First-principles data

Calculations on Pd2Cu3 (space group P4/mmm) with DFT (LDA) yield a lattice constant a of 2.939 angstrom, a lattice parameter c of 14.24 angstrom, a crystallographic density Dx of 10.90 g/cm3, a ⟨dNN⟩ of 2.508 angstrom, a minimum first-shell distance around Pd of 2.538 angstrom and a largest Pd–ligand distance in the first coordination shell of 2.939 angstrom.
With DFT-PBEsol, we obtain for BaSrZrTiO6 (space group Pmm2) (+4.5% (001) biaxial strain, out-of-plane dimension fixed) an electron effective mass of 0.81 m0.
With WC, we obtain for Li4CuAsF3 (space group P6/mmm) (at 1.5 GPa) a mean atomic volume of 12.0 Å3/atom.
With WC, we obtain for cubic CsPbBr3 a computed bandgap energy of 1.36 eV.